formula  symmetry  system  method  softest optical mode frequency at q = 0 (negative if unstable) [cm-1]
LiCuIn₂Se₄  No. 82  -2.4% equibiaxial strain in (001)  PET-OMAD-S (machine-learned potential)  53.28
purple plague (AuAl₂)  -  +1.5% uniaxial strain parallel to [001]  GGA-PBEsol  226.6